Computed values

When monoclinic BaCaN4 (C2) ((001)-plane biaxial strain: -3%) is calculated with WC, the lowest optical phonon at the zone centre (negative if imaginary) is 124.7 cm⁻¹. When cubic LiHfPtAl (F-43m) is calculated with GGA-PBEsol, the lowest optical phonon at the zone centre (negative if imaginary) is 155.2 cm⁻¹, the mean electronic relative permittivity is 16.40, the mean lattice thermal conductivity at 300 K is 18.11 W/(m K), the mean lattice thermal conductivity at 300 K with a single isotope of each element is 18.46 W/(m K), the long-wavelength refractive index (mean over directions) is 4.050 and the birefringence (extraordinary less ordinary index) is 0.000.